First-principles data

| crystal | symmetry | theory | result |
|---|---|---|---|
| TlRaIO₆ | P312 | r²SCAN | mean phonon frequency ⟨ω⟩ for Tl atoms 112 cm⁻¹; mean phonon frequency ⟨ω⟩ for Ra atoms 69 cm⁻¹; mean phonon frequency ⟨ω⟩ for I atoms 259 cm⁻¹; mean phonon frequency ⟨ω⟩ for O atoms 417 cm⁻¹ |
| C₁₂H₁₆MgO₈ | P2₁/c | r2SCAN+rVV10 | mean phonon frequency ⟨ω⟩ for Mg atoms 331 cm⁻¹; mean phonon frequency ⟨ω⟩ for H atoms 1677 cm⁻¹; mean phonon frequency ⟨ω⟩ for C atoms 854 cm⁻¹; mean phonon frequency ⟨ω⟩ for O atoms 519 cm⁻¹ |
| Cu₂HfTe₃ | C2/m | r²SCAN | mean phonon frequency ⟨ω⟩ for Cu atoms 127 cm⁻¹; mean phonon frequency ⟨ω⟩ for Hf atoms 110 cm⁻¹; mean phonon frequency ⟨ω⟩ for Te atoms 118 cm⁻¹ |
| Rb3TaO4 | Pnma | r²SCAN | mean phonon frequency ⟨ω⟩ for Rb atoms 82 cm⁻¹; mean phonon frequency ⟨ω⟩ for Ta atoms 178 cm⁻¹; mean phonon frequency ⟨ω⟩ for O atoms 379 cm⁻¹ |
| Gd6BiO12 | R-3 | r²SCAN | mean phonon frequency ⟨ω⟩ for Gd atoms 131 cm⁻¹; mean phonon frequency ⟨ω⟩ for Bi atoms 161 cm⁻¹; mean phonon frequency ⟨ω⟩ for O atoms 373 cm⁻¹ |
| In₆Se₇ | P2₁/m | r2SCAN+rVV10 | mean phonon frequency ⟨ω⟩ for In atoms 99 cm⁻¹; mean phonon frequency ⟨ω⟩ for Se atoms 132 cm⁻¹ |
| Ag₂HgSnTe₃S | Cm | r2SCAN+rVV10 | phonon band center 111 cm⁻¹; Debye temperature from the first moment of the phonon density of states 213 K; largest phonon band gap 61 cm⁻¹; zero-point energy 20.6 meV atom⁻¹; isochoric specific heat capacity (298 K) 0.203 kJ/(kg K) |
| PdV₂O₆ | C2/c | r²SCAN | mean phonon frequency ⟨ω⟩ for Pd atoms 187 cm⁻¹; mean phonon frequency ⟨ω⟩ for V atoms 401 cm⁻¹; mean phonon frequency ⟨ω⟩ for O atoms 432 cm⁻¹ |
| Rb₂Al₂Si₃O₁₀ | Fdd2 | r²SCAN | mean phonon frequency ⟨ω⟩ for Rb atoms 64 cm⁻¹; mean phonon frequency ⟨ω⟩ for Al atoms 487 cm⁻¹; mean phonon frequency ⟨ω⟩ for Si atoms 601 cm⁻¹; mean phonon frequency ⟨ω⟩ for O atoms 511 cm⁻¹ |
| Sr₂BN₂F | Pnma | r²SCAN | mean phonon frequency ⟨ω⟩ for Sr atoms 135 cm⁻¹; mean phonon frequency ⟨ω⟩ for B atoms 783 cm⁻¹; mean phonon frequency ⟨ω⟩ for N atoms 486 cm⁻¹; mean phonon frequency ⟨ω⟩ for F atoms 242 cm⁻¹ |
| BaIn(BO₃)F₂ | P6₃/m | r²SCAN | mean phonon frequency ⟨ω⟩ for Ba atoms 86 cm⁻¹; mean phonon frequency ⟨ω⟩ for In atoms 170 cm⁻¹; mean phonon frequency ⟨ω⟩ for B atoms 902 cm⁻¹; mean phonon frequency ⟨ω⟩ for O atoms 497 cm⁻¹; mean phonon frequency ⟨ω⟩ for F atoms 237 cm⁻¹ |
| γ′-V₂O₅ | - | r²SCAN | mean phonon frequency ⟨ω⟩ for V atoms 373 cm⁻¹; mean phonon frequency ⟨ω⟩ for O atoms 429 cm⁻¹ |